Simulation summary

Q: What does r2SCAN+rVV10 give for the rearranged, fluorinated (101̄0) surface of wurtzite ZnO with fluorine on it, after adsorbing 3.0 molecules of HF per square nanometer (cell area 1.34 nm²) (remark: a rebuilt layer, which a real surface needn't reach; from a provisional projection)?
A: The ICOHP_avg(F–Zn) for introduced F bound to 3 Zn (the highest of them more than 0.6 Å above that F) is -1.11 eV and the mean F–Zn bond index ICOBI for added F located more than 0.6 Å below the topmost of its 3 bonded Zn is 0.11.